DFT results

cubic SnMg2, (110)-oriented surface, 7.1 Å film / DFT (PBEsol) (remark: doubtful) / density of states N(E) averaged over approximately E_F ± 0.2 eV 0.219 states/eV per atom
orthorhombic Al2SiO5 (Cmcm) / DFT (PBEsol) / unit-cell edge length a 3.550 Å / cell parameter along the b axis 9.214 Å / c-axis lattice parameter 9.099 Å / density 3.616 g/cm³ / average nearest-neighbor distance ⟨d_NN⟩ 1.783 Å / avg. distance from Si to its 6 NNs 1.806 Å; vs experimental value: Al2SiO5 (andalusite, Pnnm): density = 3.2 g/cm³ (293 K)
monoclinic lead oxide (Pb2O3) (P21/c), (010)-oriented surface, 11.5 Å film / r2SCAN meta-GGA (remark: doubtful: it includes the strain energy of another functional's geometry) / surface formation energy 0.8 J m⁻²
CuPt-ordered Ga2PAs, Sb incorporated on the As sublattice (Sb_{As}), 1 in 7 / DFT (PBEsol) / calculated widest band gap in the vicinity of the Fermi level 0.716 eV / calculated gap between the highest occupied and lowest unoccupied levels 0.716 eV; vs experimental value: undoped GaP0.5As0.5 (alloy, F-43m): band gap = 2.05 eV
V2Hf2S3Se5, atomically thin sheet / DFT-LDA / magnetic moment per atom 0.1 Bohr magnetons per atom
rhombohedral cesium lanthanum sulfide (CsLaS2) (R-3m), Cd incorporated on the La sublattice (Cd_{La}), 1 in 7 / HSE06 hybrid DFT / calculated widest band gap in the vicinity of the Fermi level 2.882 eV / calculated gap between the highest occupied and lowest unoccupied levels 0.192 eV / net spin magnetization integrated over the cell 1 μB / maximum local spin moment 0.098 μB
hexagonal NbSiC2 (P63mc), (10-10)-oriented surface, 5.5 Å film / DFT-LDA / density of states N(E) averaged over approximately E_F ± 0.2 eV 0.471 states/eV per atom
orthorhombic gallium aluminum phosphide (GaAlP2) (Pmc21) / DFT (PBE) / unit-cell edge length a 3.885 Å / cell parameter along the b axis 6.723 Å / c-axis lattice parameter 6.390 Å